{"formula": "second transition state in the aqueous cleavage of the Si-Si bond of SiH2(OH)-SiH2BH3⁻ (a cluster model of boron-doped silicon) by OH⁻", "case": "3 further explicit waters, etchant at 1 mol/L, associative path; at this point: Si-Si breaks", "xc": "B3LYP-D4/C-PCM", "remark": "continuum solvation is poor at so high a charge", "d(Si–Si) for the bond to the leaving group [Å]": 2.934, "magnitude of the imaginary vibrational frequency [cm-1]": 183}